Relaxed structures from a DFT study of these cases:
- a Ge dangling bond (backed by three Si) with added Cl near the interface of SiO2 on relaxed Si0.75Ge0.25(001)
- a Ge dangling bond (backed by three Si) near the interface of SiO2 on relaxed Si0.75Ge0.25(001)

They can include metastable forms and reference structures, such as a clean host or a free molecule. Learned potentials proposed many of the starting structures, and made any amorphous part.

A periodic cell (ClGe24H3O72Si112), relaxed in r2SCAN:
212
Lattice="10.9898 0 0 0 10.9898 0 0.0872 0.6446 30.3031" pbc="T T T"
O 0.025 0.331 0.348
O 5.668 9.192 0.356
O 3.745 10.855 0.426
Ge 6.738 1.263 0.51
Si 9.416 4.727 0.52
Si 4.68 4.7 0.712
Si 6.512 6.3 0.678
Ge 1.466 6.965 0.673
Si 1.149 1.423 0.825
Si 9.91 10.205 0.802
O 10.362 3.543 1.023
Si 5.837 8.271 1.707
Si 2.909 0.324 1.776
Si 5.656 2.911 1.909
Si 2.897 5.615 2.007
Si 0.135 8.515 1.966
Si 8.27 0.234 2.072
Si 8.233 5.734 2.185
Si 0.133 2.832 2.289
Si 4.231 7.152 3.214
Si 1.617 9.826 3.239
Si 4.235 1.601 3.269
Si 9.716 7.151 3.337
Si 7.008 9.678 3.29
Si 7.003 4.18 3.403
Si 1.549 4.29 3.428
Si 9.605 1.564 3.505
Ge 5.568 0.113 4.623
Ge 5.564 5.666 4.635
Ge 0.139 0.137 4.681
Si 2.91 2.915 4.74
Ge 0.081 5.694 4.698
Si 2.897 8.459 4.667
Si 8.385 8.457 4.749
Si 8.324 2.933 4.864
Ge 6.931 1.506 6.131
Ge 1.502 1.555 6.112
Si 4.223 4.307 6.11
Si 9.717 4.317 6.143
Ge 6.984 7.042 6.081
Ge 1.497 7.097 6.082
Si 4.21 9.788 6.09
Si 9.742 9.788 6.125
Si 5.581 8.432 7.447
Si 8.366 0.159 7.482
Si 0.099 2.938 7.474
Si 5.567 2.928 7.486
Si 2.846 5.671 7.458
Si 8.344 5.667 7.493
Si 0.098 8.432 7.498
Si 2.865 11.141 7.485
Si 4.191 1.566 8.834
Si 9.71 1.565 8.823
Si 1.48 4.291 8.814
Si 6.98 4.27 8.83
Si 4.201 7.065 8.802
Si 9.688 7.064 8.833
Si 1.492 9.779 8.847
Si 6.973 9.778 8.805
Si 2.843 2.945 10.187
Si 8.362 2.926 10.194
Ge 0.057 5.634 10.188
Ge 5.555 5.654 10.176
Si 2.859 8.414 10.204
Si 8.316 8.436 10.18
Ge 0.088 11.159 10.213
Ge 5.585 11.159 10.194
Ge 1.488 1.599 11.624
Ge 6.989 1.58 11.618
Si 4.179 4.288 11.583
Si 9.683 4.264 11.61
Ge 1.468 7.017 11.589
Ge 6.944 7.063 11.589
Si 4.21 9.777 11.584
Si 9.661 9.774 11.562
Si 8.31 5.646 12.938
Si 10.999 8.382 12.893
Si 2.888 11.166 12.948
Si 0.075 2.96 13.018
Si 5.579 2.996 12.956
Si 2.809 5.596 12.989
Si 5.534 8.414 12.983
Si 8.36 11.143 12.976
Si 1.402 9.771 14.138
Si 4.279 1.586 14.293
Si 9.681 1.585 14.335
Si 4.102 7.038 14.306
Si 9.678 6.973 14.29
Si 6.995 9.733 14.295
Si 1.465 4.262 14.442
Si 6.901 4.397 14.353
Si 8.299 3.006 15.63
Si 2.663 8.405 15.564
Ge 0.094 11.125 15.631
Si 2.849 2.809 15.742
Si 8.356 8.36 15.654
Ge 5.694 11.163 15.656
Ge 0.077 5.711 15.821
Ge 5.482 5.796 15.78
Ge 3.767 10.133 16.699
Si 2.027 0.803 16.834
Si 10.131 9.332 16.852
Si 7.11 1.576 17.006
Si 0.892 7.693 16.969
Si 4.212 4.228 17.073
Si 6.89 7.234 17.135
Ge 9.748 4.124 17.184
H 10.75 3.057 17.642
O 8.347 0.944 17.91
O 7.506 6.092 18.112
O 3.256 5.076 18.155
O 6.308 8.376 18.176
H 3.954 9.738 18.151
Si 5.469 2.622 18.283
O 9.734 9.757 18.404
O 1.85 0.649 18.497
O 1.11 7.592 18.622
O 4.345 1.494 18.696
Si 8.713 5.403 18.931
Si 8.825 10.919 19.07
O 2.215 2.951 19.327
O 0.839 5.099 19.272
Si 2.889 1.504 19.404
Si 2.335 4.527 19.373
O 9.733 6.583 19.412
Si 0.344 6.595 19.643
Si 6.436 9.042 19.65
O 6.089 3.132 19.693
O 7.468 10.28 19.681
O 9.691 0.71 20.209
O 4.979 9.574 20.156
O 8.057 4.745 20.269
Si 6.6 4.22 20.754
O 2.937 4.898 20.815
O 5.501 5.403 20.83
O 6.944 7.967 20.767
O 3.101 1.086 20.937
O 3.746 7.37 20.857
O 0.715 6.878 21.181
Si 4.066 5.877 21.387
Si 4.144 8.854 21.356
Si 10.225 11.316 21.694
O 2.817 9.654 21.787
O 9.9 9.746 21.867
O 0.821 0.492 21.959
Si 2.405 11.197 22.095
O 6.741 3.485 22.175
Si 6.671 8.023 22.371
O 5.199 8.685 22.597
Si 0.36 6.628 22.732
O 9.412 1.167 22.804
O 3.969 5.821 22.993
O 6.772 6.537 22.972
O 10.036 7.482 23.069
O 7.764 8.925 23.127
Si 9.373 8.927 23.144
O 10.854 5.143 23.15
O 2.975 0.567 23.559
O 1.671 6.985 23.614
O 4.909 2.295 23.729
Si 6.295 3.102 23.677
Si 8.99 1.832 24.215
Si 3.019 6.31 24.213
O 7.412 2.113 24.27
O 9.791 3.199 24.398
Si 6.975 5.887 24.443
O 6.173 4.48 24.529
Si 9.961 4.782 24.459
O 9.827 9.525 24.538
Si 3.885 1.402 24.605
O 8.544 5.551 24.575
O 2.688 5.021 25.114
O 3.807 7.415 25.086
O 2.906 2.406 25.406
O 9.329 0.899 25.479
O 6.396 6.95 25.532
O 4.67 11.47 25.694
O 10.772 5.152 25.807
Si 10.018 10.476 25.79
O 0.625 10.622 25.986
Si 2.98 3.83 26.152
Si 5.002 7.53 26.177
O 5.111 9.068 26.662
O 4.396 4.008 26.904
Si 4.48 10.524 27.013
O 9.354 9.827 27.119
O 1.911 3.853 27.335
O 2.892 10.448 27.286
Si 10.415 5.1 27.374
O 4.644 6.591 27.443
Si 1.358 10.86 27.408
O 8.917 5.715 27.568
O 1.093 1.403 27.795
O 10.516 3.599 28.029
O 6.54 4.79 27.96
Si 4.955 5.09 27.959
O 0.452 6.064 28.19
Si 0.998 2.925 28.273
O 5.153 11.113 28.384
O 0.605 9.92 28.495
Si 10.014 9.538 28.565
Si 7.744 5.567 28.67
O 9.912 8.009 29.027
O 7.17 6.927 29.392
O 4.366 4.932 29.459
Si 10.868 6.792 29.539
H 7.628 2.476 29.658
O 9.266 10.404 29.704
O 1.543 2.98 29.794
Cl 3.157 8.496 29.767
O 8.355 4.67 29.875
Si 5.272 11.241 30.016

A periodic cell (ClGe24H3O72Si112), relaxed in r2SCAN:
212
Lattice="10.9898 0 0 0 10.9898 0 0.0872 0.6446 30.3031" pbc="T T T"
O 10.546 5.198 0.097
O 10.952 0.379 0.304
O 3.588 10.929 0.433
Ge 6.639 1.267 0.526
O 5.592 9.273 0.457
Ge 1.619 7.129 0.588
Si 4.68 4.716 0.713
Si 6.554 6.274 0.729
Si 0.988 1.545 0.836
Si 9.882 10.215 0.77
Si 9.452 4.329 0.916
Si 5.824 8.266 1.727
Si 2.78 0.414 1.808
Si 5.612 2.932 1.941
Si 0.135 8.536 1.927
Si 8.208 0.215 2.041
Si 2.869 5.638 1.955
Si 10.824 2.955 2.2
Si 8.201 5.679 2.269
Si 4.207 7.134 3.215
Si 1.566 9.85 3.245
Si 4.179 1.621 3.279
Si 1.438 4.301 3.319
Si 9.712 7.153 3.32
Si 6.977 9.671 3.301
Si 9.527 1.543 3.492
Si 6.928 4.179 3.484
Ge 5.526 0.119 4.617
Si 2.868 8.467 4.65
Ge 0.074 0.144 4.678
Si 2.817 2.951 4.689
Ge 0.059 5.7 4.688
Ge 5.497 5.672 4.68
Si 8.369 8.456 4.741
Si 8.278 2.914 4.888
Ge 6.881 1.497 6.148
Ge 1.449 1.573 6.09
Si 4.137 4.309 6.108
Si 9.685 4.32 6.135
Ge 1.47 7.104 6.074
Ge 6.955 7.051 6.081
Si 4.174 9.792 6.086
Si 9.701 9.791 6.134
Si 5.551 8.444 7.447
Si 2.823 0.168 7.466
Si 0.062 2.948 7.476
Si 5.507 2.934 7.477
Si 2.8 5.684 7.472
Si 8.312 5.671 7.489
Si 0.067 8.436 7.494
Si 8.324 11.146 7.494
Si 4.149 1.57 8.834
Si 9.674 1.572 8.823
Si 1.44 4.3 8.822
Si 6.937 4.275 8.817
Si 4.172 7.075 8.803
Si 9.657 7.067 8.832
Si 1.46 9.79 8.838
Si 6.937 9.782 8.818
Si 8.324 2.935 10.189
Si 2.812 2.955 10.19
Ge 11.013 5.644 10.196
Ge 5.528 5.663 10.176
Si 2.832 8.429 10.2
Si 8.29 8.441 10.184
Ge 0.06 11.169 10.211
Ge 5.55 11.17 10.198
Ge 1.461 1.607 11.626
Ge 6.959 1.591 11.621
Si 4.154 4.297 11.584
Si 9.649 4.27 11.61
Ge 1.444 7.029 11.589
Ge 6.92 7.068 11.592
Si 4.181 9.786 11.589
Si 9.637 9.783 11.563
Si 8.286 5.654 12.944
Si 10.979 8.396 12.895
Si 0.05 2.97 13.017
Si 5.556 3.009 12.963
Si 2.791 5.61 12.991
Si 5.511 8.423 12.984
Si 2.866 11.179 12.954
Si 8.337 11.156 12.977
Si 1.383 9.784 14.144
Si 4.26 1.598 14.301
Si 9.662 1.596 14.339
Si 4.086 7.048 14.314
Si 9.661 6.982 14.289
Si 6.975 9.744 14.293
Si 1.446 4.273 14.439
Si 6.88 4.409 14.363
Si 8.288 3.022 15.636
Si 2.649 8.42 15.568
Si 8.342 8.375 15.649
Ge 0.081 11.14 15.639
Si 2.83 2.825 15.749
Ge 5.681 11.173 15.663
Ge 0.066 5.726 15.818
Ge 5.469 5.812 15.795
Ge 3.752 10.146 16.71
Si 2.014 0.82 16.848
Si 10.119 9.339 16.85
Si 7.108 1.584 17.009
Si 0.883 7.704 16.973
Si 4.2 4.237 17.081
Si 6.887 7.257 17.143
Ge 9.744 4.144 17.186
H 10.749 3.078 17.642
O 8.357 0.966 17.911
O 7.522 6.128 18.122
O 3.261 5.076 18.185
O 6.308 8.405 18.18
H 3.939 9.745 18.161
Si 5.464 2.627 18.279
O 9.719 9.759 18.401
O 1.841 0.673 18.513
O 1.113 7.604 18.625
O 4.339 1.506 18.708
Si 8.727 5.429 18.935
Si 8.831 10.935 19.069
O 0.852 5.117 19.31
Si 2.889 1.513 19.426
O 2.219 2.963 19.379
Si 2.345 4.538 19.412
O 9.748 6.599 19.438
O 6.095 3.15 19.677
Si 0.359 6.618 19.666
Si 6.447 9.071 19.653
O 7.466 10.318 19.683
O 9.718 0.705 20.207
O 4.993 9.596 20.177
O 8.07 4.754 20.263
Si 6.611 4.234 20.739
O 2.953 4.921 20.849
O 5.519 5.423 20.813
O 6.979 7.997 20.759
O 3.771 7.391 20.874
O 3.112 1.079 20.953
O 0.746 6.924 21.198
Si 4.096 5.899 21.398
Si 4.176 8.869 21.383
Si 10.247 11.289 21.689
O 2.852 9.66 21.837
O 9.946 9.71 21.835
O 0.836 0.487 21.983
Si 2.423 11.203 22.125
O 6.743 3.49 22.155
Si 6.723 8.034 22.365
O 5.25 8.69 22.609
O 9.399 1.103 22.801
Si 0.425 6.639 22.753
O 6.84 6.535 22.934
O 4.04 5.85 23.007
O 10.916 5.143 23.126
O 10.109 7.488 23.137
O 7.823 8.918 23.134
Si 9.433 8.929 23.145
O 2.989 0.587 23.589
O 1.742 6.976 23.639
O 4.942 2.286 23.729
Si 6.313 3.118 23.661
Si 9.006 1.822 24.193
Si 3.096 6.312 24.242
O 7.442 2.152 24.259
O 9.864 3.162 24.314
Si 10.011 4.746 24.416
Si 7.03 5.885 24.404
O 6.186 4.503 24.5
O 8.585 5.497 24.538
O 9.904 9.59 24.505
Si 3.934 1.396 24.626
O 2.778 5.009 25.125
O 3.885 7.391 25.15
O 9.301 0.917 25.489
O 2.998 2.412 25.458
O 6.493 6.97 25.491
O 4.724 11.453 25.703
O 10.798 5.107 25.774
Si 10.039 10.516 25.782
O 0.632 10.741 25.995
Si 3.124 3.846 26.177
Si 5.121 7.525 26.197
O 5.211 9.066 26.685
O 4.565 4.034 26.882
Si 4.509 10.496 27.015
O 9.396 9.809 27.091
O 2.911 10.337 27.183
O 2.103 3.889 27.402
Si 10.529 5.08 27.356
Si 1.426 10.874 27.394
O 4.869 6.582 27.485
O 9.039 5.609 27.718
O 1.341 1.416 27.849
O 10.677 3.579 27.988
Si 5.109 5.065 27.999
O 0.613 6.124 28
O 6.671 4.678 28.135
Si 1.158 2.943 28.28
O 5.068 11.11 28.429
Si 10.059 9.521 28.535
O 0.639 9.959 28.479
Si 7.91 5.406 28.855
O 10.04 7.975 28.962
Si 0.223 6.919 29.354
O 4.406 4.929 29.454
O 7.353 6.798 29.515
H 7.491 2.424 29.625
Cl 3.354 8.6 29.73
O 9.273 10.349 29.676
O 1.563 3.053 29.836
O 8.498 4.459 30.049
Si 5.137 11.276 30.067

A periodic cell (ClGe24H3O72Si112, charge +1, net moment 1 μB), relaxed in r2SCAN:
212
Lattice="10.9898 0 0 0 10.9898 0 0.0872 0.6446 30.3031" pbc="T T T"
O 10.89 0.401 0.298
Ge 6.522 1.173 0.528
Si 6.585 6.175 0.491
Ge 1.491 7.093 0.459
O 6.308 7.775 0.534
O 3.4 10.925 0.455
Si 4.619 4.7 0.606
Si 0.93 1.554 0.847
Si 9.837 10.215 0.756
Si 9.395 4.327 0.856
Si 5.46 8.693 1.615
Si 2.668 0.403 1.873
Si 5.529 2.922 1.894
Si 2.803 5.656 1.863
Si 0.077 8.517 1.889
Si 8.169 0.253 2.024
Si 10.8 3.027 2.169
Si 8.105 5.669 2.199
Si 4.124 7.203 3.111
Si 1.472 9.827 3.25
Si 4.098 1.653 3.271
Si 1.403 4.349 3.292
Si 9.616 7.153 3.252
Si 6.869 9.755 3.257
Si 9.48 1.605 3.441
Si 6.835 4.194 3.432
Ge 5.464 0.18 4.625
Ge 5.408 5.727 4.612
Si 2.809 8.471 4.637
Ge 10.987 0.172 4.656
Si 2.752 2.987 4.684
Ge 10.977 5.732 4.656
Si 8.265 8.479 4.67
Si 8.208 2.955 4.854
Ge 6.887 7.068 6.033
Ge 6.834 1.536 6.135
Ge 1.391 1.587 6.067
Si 4.085 4.349 6.074
Si 9.628 4.34 6.103
Ge 1.408 7.116 6.052
Si 4.119 9.812 6.059
Si 9.618 9.8 6.08
Si 5.498 8.459 7.432
Si 2.771 0.183 7.455
Si 8.269 0.168 7.479
Si 5.457 2.975 7.467
Si 10.995 2.963 7.462
Si 2.744 5.702 7.465
Si 8.252 5.695 7.464
Si 10.992 8.461 7.467
Si 4.107 1.587 8.813
Si 9.627 1.578 8.805
Si 1.394 4.306 8.808
Si 6.895 4.296 8.805
Si 4.125 7.087 8.787
Si 9.61 7.081 8.808
Si 1.409 9.801 8.816
Si 6.889 9.791 8.802
Si 8.282 2.943 10.185
Si 2.772 2.965 10.189
Ge 5.485 5.679 10.178
Ge 10.969 5.658 10.192
Si 2.785 8.442 10.195
Si 8.248 8.45 10.181
Ge 5.509 11.184 10.195
Ge 11.009 11.18 10.208
Ge 1.432 1.606 11.621
Ge 6.927 1.594 11.622
Si 4.125 4.299 11.584
Si 9.618 4.269 11.605
Ge 1.417 7.03 11.585
Ge 6.889 7.07 11.59
Si 4.147 9.79 11.582
Si 9.606 9.785 11.557
Si 10.955 8.4 12.9
Si 5.529 3.012 12.979
Si 11.017 2.97 13.021
Si 2.767 5.611 13.002
Si 8.252 5.647 12.95
Si 5.482 8.424 12.986
Si 2.84 11.185 12.96
Si 8.312 11.156 12.984
Si 1.369 9.783 14.148
Si 4.239 1.594 14.318
Si 9.649 1.589 14.347
Si 4.074 7.043 14.327
Si 9.644 6.968 14.279
Si 6.954 9.731 14.294
Si 1.434 4.26 14.449
Si 6.859 4.402 14.389
Si 2.638 8.42 15.573
Si 8.326 8.352 15.641
Si 8.282 3.012 15.657
Ge 0.075 11.136 15.653
Ge 5.665 11.16 15.671
Si 2.824 2.825 15.784
Ge 0.046 5.709 15.818
Ge 5.449 5.809 15.833
Ge 3.743 10.135 16.735
Si 10.111 9.312 16.827
Si 2.007 0.815 16.882
Si 7.11 1.552 17.019
Si 0.872 7.682 16.962
Si 4.195 4.231 17.143
Ge 9.748 4.128 17.21
Si 6.906 7.231 17.171
H 10.774 3.068 17.636
O 8.356 0.915 17.909
O 7.535 6.088 18.137
O 6.369 8.398 18.202
H 3.955 9.723 18.182
Si 5.483 2.603 18.305
O 3.256 5.034 18.268
O 9.71 9.698 18.38
O 1.839 0.674 18.543
O 1.102 7.585 18.606
O 4.32 1.514 18.706
Si 8.739 5.403 18.974
Si 8.868 10.898 19.067
O 0.867 5.135 19.432
Si 2.891 1.501 19.468
O 2.198 2.942 19.483
Si 2.346 4.519 19.515
O 9.749 6.585 19.466
O 6.171 3.054 19.699
Si 0.359 6.649 19.703
Si 6.516 9.032 19.691
O 7.524 10.29 19.736
O 9.835 0.663 20.139
O 5.057 9.527 20.219
O 8.101 4.699 20.295
Si 6.649 4.149 20.774
O 5.549 5.332 20.782
O 7.06 7.93 20.764
O 2.971 4.893 20.949
O 3.182 1.026 20.972
O 3.849 7.32 20.973
O 0.726 7.097 21.203
Si 4.271 8.803 21.449
Si 4.176 5.817 21.462
Si 10.342 11.273 21.638
O 9.92 9.728 21.835
O 2.96 9.609 21.903
O 0.931 11.378 21.994
O 6.719 3.416 22.198
Si 2.525 11.15 22.165
Si 6.82 7.92 22.373
O 5.371 8.621 22.649
O 9.539 1.185 22.692
Si 0.608 6.822 22.789
O 6.877 6.406 22.92
O 11.041 5.348 23.14
O 4.218 5.707 23.075
O 7.95 8.71 23.179
Si 9.517 9.024 23.227
O 10.514 7.801 23.441
O 2.022 7.031 23.53
O 3.119 0.551 23.618
Si 6.428 3.038 23.74
O 9.528 3.455 23.838
O 4.998 2.337 23.946
Si 9.089 1.938 24.035
O 7.488 1.911 24.196
Si 3.234 6.247 24.248
Si 10.049 4.875 24.323
Si 7.191 5.894 24.43
O 9.698 9.96 24.495
O 6.569 4.408 24.609
O 8.794 5.856 24.585
Si 3.971 1.369 24.732
O 2.718 4.975 25.091
O 3.991 7.279 25.226
O 9.725 1.348 25.403
O 2.926 2.359 25.471
O 6.587 6.957 25.494
O 10.831 4.743 25.727
Si 10.128 10.816 25.753
O 4.711 11.448 25.881
O 0.735 10.73 25.983
Si 3.082 3.814 26.139
Si 5.236 7.463 26.245
O 5.293 9.007 26.734
O 4.556 4.025 26.762
O 9.397 10.218 27.076
Si 4.537 10.39 27.128
O 2.943 10.145 27.228
Si 10.525 4.826 27.298
O 2.136 3.877 27.429
Si 1.507 10.812 27.402
O 5.046 6.505 27.536
O 8.991 5.255 27.593
O 1.574 1.348 27.886
O 0.494 5.987 27.928
O 10.743 3.379 28.021
Si 5.116 4.944 27.96
O 6.616 4.37 28.169
Si 1.266 2.857 28.305
Si 10.029 9.624 28.438
O 0.627 9.988 28.489
O 9.982 8.018 28.59
O 5.036 10.88 28.629
Si 7.916 5.084 28.775
Si 11.056 6.937 29.16
O 4.326 4.83 29.38
O 7.426 6.521 29.366
H 7.262 2.243 29.53
O 9.25 10.287 29.686
Cl 3.356 8.55 29.752
O 1.621 3.015 29.871
O 8.538 4.231 30.028
O 10.373 6.016 30.295
Si 4.981 11.085 30.281

A periodic cell (ClGe24H3O72Si112, charge +1, net moment 1 μB), relaxed in r2SCAN:
212
Lattice="10.9898 0 0 0 10.9898 0 0.0872 0.6446 30.3031" pbc="T T T"
O 10.546 5.206 0.101
O 10.951 0.371 0.312
O 5.603 9.262 0.446
O 3.593 10.913 0.433
Ge 6.639 1.252 0.507
Ge 1.62 7.115 0.56
Si 4.679 4.702 0.697
Si 6.561 6.255 0.716
Si 0.99 1.538 0.828
Si 9.881 10.202 0.755
Si 9.457 4.317 0.898
Si 5.829 8.256 1.716
Si 2.785 0.398 1.802
Si 5.614 2.918 1.929
Si 2.866 5.627 1.941
Si 0.137 8.52 1.914
Si 8.206 0.207 2.031
Si 10.826 2.949 2.2
Si 8.206 5.665 2.266
Si 4.203 7.124 3.195
Si 1.562 9.838 3.229
Si 4.181 1.613 3.267
Si 1.44 4.294 3.309
Si 9.714 7.141 3.305
Si 6.981 9.661 3.29
Si 9.523 1.535 3.477
Si 6.926 4.168 3.47
Ge 5.528 0.11 4.614
Si 2.869 8.457 4.643
Ge 0.077 0.134 4.672
Si 2.82 2.942 4.685
Ge 0.06 5.692 4.687
Ge 5.492 5.672 4.673
Si 8.368 8.444 4.736
Si 8.274 2.906 4.886
Ge 6.881 1.485 6.14
Ge 1.451 1.564 6.08
Si 4.14 4.3 6.097
Si 9.684 4.31 6.124
Ge 6.955 7.04 6.071
Ge 1.474 7.095 6.064
Si 4.174 9.782 6.074
Si 9.704 9.78 6.121
Si 5.551 8.433 7.449
Si 0.063 2.937 7.475
Si 5.507 2.926 7.479
Si 2.804 5.676 7.473
Si 8.311 5.661 7.49
Si 0.069 8.427 7.495
Si 2.825 11.147 7.466
Si 8.326 11.133 7.495
Si 4.15 1.559 8.829
Si 9.674 1.562 8.817
Si 1.443 4.29 8.816
Si 6.937 4.266 8.813
Si 4.173 7.065 8.799
Si 9.659 7.058 8.826
Si 1.462 9.78 8.833
Si 6.937 9.772 8.814
Si 2.812 2.945 10.195
Si 8.324 2.925 10.194
Ge 11.016 5.635 10.201
Ge 5.529 5.654 10.184
Si 2.832 8.419 10.206
Si 8.29 8.43 10.189
Ge 0.061 11.16 10.215
Ge 5.552 11.161 10.205
Ge 1.461 1.596 11.627
Ge 6.96 1.582 11.622
Si 4.154 4.287 11.585
Si 9.651 4.261 11.609
Ge 1.446 7.019 11.59
Ge 6.921 7.059 11.594
Si 4.183 9.775 11.589
Si 9.638 9.774 11.562
Si 8.288 5.644 12.95
Si 10.98 8.387 12.902
Si 0.051 2.961 13.023
Si 5.558 3 12.971
Si 2.791 5.599 12.999
Si 5.512 8.414 12.992
Si 8.339 11.147 12.983
Si 2.867 11.169 12.959
Si 1.386 9.774 14.146
Si 4.261 1.587 14.304
Si 9.664 1.586 14.344
Si 4.088 7.038 14.319
Si 9.663 6.971 14.292
Si 6.978 9.733 14.296
Si 1.447 4.263 14.445
Si 6.883 4.4 14.368
Si 8.292 3.015 15.643
Si 2.651 8.412 15.572
Ge 0.084 11.128 15.643
Si 8.342 8.363 15.653
Ge 5.683 11.163 15.666
Si 2.833 2.815 15.754
Ge 0.065 5.714 15.826
Ge 5.471 5.802 15.802
Ge 3.756 10.136 16.715
Si 2.017 0.809 16.853
Si 10.12 9.327 16.854
Si 7.111 1.574 17.011
Si 0.885 7.694 16.977
Si 4.202 4.227 17.089
Ge 9.748 4.131 17.198
Si 6.888 7.247 17.151
H 10.754 3.064 17.642
O 8.364 0.952 17.899
O 7.527 6.112 18.117
O 3.259 5.071 18.179
O 6.31 8.395 18.182
H 3.948 9.733 18.164
Si 5.466 2.615 18.287
O 9.717 9.746 18.4
O 1.843 0.662 18.512
O 1.117 7.598 18.623
O 4.339 1.495 18.709
Si 8.729 5.423 18.944
Si 8.831 10.926 19.068
O 0.851 5.112 19.303
Si 2.887 1.506 19.429
O 2.22 2.956 19.364
Si 2.344 4.532 19.409
O 9.751 6.597 19.433
O 6.109 3.139 19.676
Si 0.362 6.612 19.668
Si 6.446 9.065 19.657
O 7.461 10.316 19.673
O 9.719 0.699 20.198
O 4.99 9.587 20.174
O 8.073 4.749 20.268
Si 6.613 4.226 20.743
O 2.953 4.912 20.845
O 5.518 5.412 20.804
O 6.983 7.994 20.761
O 3.772 7.381 20.874
O 3.105 1.076 20.956
O 0.752 6.92 21.196
Si 4.097 5.889 21.396
Si 4.175 8.86 21.384
Si 10.241 11.278 21.682
O 2.849 9.652 21.832
O 9.933 9.699 21.821
O 0.83 0.473 21.981
Si 2.416 11.192 22.124
O 6.74 3.483 22.157
Si 6.723 8.027 22.368
O 5.25 8.684 22.608
O 9.386 1.089 22.79
Si 0.431 6.635 22.751
O 6.834 6.525 22.93
O 4.043 5.835 23.005
O 10.922 5.138 23.118
O 10.115 7.484 23.134
O 7.825 8.905 23.143
Si 9.434 8.922 23.139
O 2.982 0.577 23.588
O 1.748 6.971 23.636
O 4.928 2.29 23.729
Si 6.307 3.109 23.663
Si 8.994 1.812 24.18
Si 3.099 6.303 24.238
O 7.427 2.128 24.255
O 9.842 3.158 24.286
Si 10.009 4.738 24.4
Si 7.035 5.878 24.401
O 6.198 4.493 24.506
O 8.594 5.504 24.535
O 9.92 9.595 24.49
Si 3.926 1.389 24.62
O 2.775 5.001 25.124
O 3.89 7.379 25.147
O 9.303 0.918 25.481
O 2.986 2.399 25.461
O 6.499 6.961 25.491
O 4.719 11.445 25.697
O 10.801 5.076 25.764
Si 10.044 10.519 25.768
O 0.635 10.749 25.996
Si 3.121 3.835 26.17
Si 5.126 7.515 26.191
O 5.216 9.056 26.682
O 4.563 4.021 26.874
Si 4.508 10.484 27.001
O 9.398 9.806 27.076
O 2.913 10.317 27.185
Si 10.53 5.056 27.341
O 2.106 3.883 27.403
Si 1.431 10.865 27.392
O 4.876 6.574 27.484
O 9.041 5.589 27.709
O 1.359 1.401 27.871
O 10.679 3.561 27.99
Si 5.107 5.054 27.985
O 0.608 6.105 27.991
O 6.667 4.659 28.138
Si 1.165 2.933 28.276
O 5.067 11.099 28.42
Si 10.058 9.514 28.516
O 0.64 9.947 28.477
Si 7.911 5.389 28.839
O 10.034 7.967 28.948
Si 0.215 6.91 29.332
O 4.402 4.919 29.445
O 7.361 6.782 29.51
H 7.499 2.417 29.616
Cl 3.369 8.587 29.733
O 9.274 10.338 29.666
O 1.563 3.053 29.838
O 8.502 4.446 30.041
Si 5.138 11.26 30.051
